hydroxylated α-Al2O3(0001) surface with 15.3 bridging OH groups per nm², band of the O-C stretch of CH3 bonded to O (the lower in wavenumber of 2 such; 2 modes per cell) at the reacting site after the step O-H* + Hf(OMe)4 → O-Hf(OMe)3* + MeOH, cell area 1.4 nm² by GGA-PBEsol (remark: such values missed their lab check in r2SCAN+rVV10; the product may have lower forms) => harmonic wavenumber (intensity-weighted mean) 1110 cm-1